Calculated properties

* rhombohedral KNaIn$_2$O$_4$ [R$\bar{3}$m], wavelength: 248, thickness: 2000, diameter: 50, bias: 3, gap: HSE06, bands: semilocal, hole mobility: 1: AMSET (on r2SCAN's bands) (remark: with an input set by hand) electron mobility in the photodiode 127.2 cm²/(V s)
* trigonal Te$_3$Se [P3$_1$21], wavelength: 940, thickness: 600, diameter: 5, bias: 1.2, gap: HSE06, bands: hse06: AMSET (on HSE06's bands) electron mobility in the photodiode 1018.7 cm²/(V s), hole mobility in the photodiode 350.4 cm²/(V s)
* monoclinic diarsenic pentoxide (As$_2$O$_5$) [C2/c], wavelength: 213, thickness: 1000, diameter: 30, bias: 2, gap: HSE06, bands: semilocal: AMSET (on r2SCAN's bands) electron mobility in the photodiode 81.3 cm²/(V s), hole mobility in the photodiode 3.4 cm²/(V s)
* orthorhombic Li$_3$AuZnAlAs$_3$ [C222$_1$], wavelength: 780, thickness: 2500, diameter: 30, bias: 5, gap: HSE06, bands: semilocal: AMSET (on r2SCAN's bands) electron mobility in the photodiode 1032.6 cm²/(V s), hole mobility in the photodiode 129.8 cm²/(V s)
* HfSnO4 [Pmmm]: AMSET (on r2SCAN's bands) electron mobility in the photodiode 149.4 cm²/(V s), hole mobility in the photodiode 12.4 cm²/(V s)
* PdPt2P6 [Pbca]: AMSET (on r2SCAN's bands) electron mobility in the photodiode 436.9 cm²/(V s), hole mobility in the photodiode 1259.6 cm²/(V s)
* rhombohedral Hg$_4$ZnBr$_{10}$ [R$\bar{3}$m], wavelength: 355, thickness: 2000, diameter: 50, bias: 3, gap: HSE06, bands: semilocal, shift: 0.22: AMSET (on r2SCAN's bands) (remark: with an input set by hand) electron mobility in the photodiode 27.8 cm²/(V s), hole mobility in the photodiode 4.4 cm²/(V s)
* orthorhombic palladium phosphide sulfide (PdPS) [Pbcn]: AMSET (on r2SCAN's bands) electron mobility in the photodiode 118.6 cm²/(V s), hole mobility in the photodiode 10.4 cm²/(V s)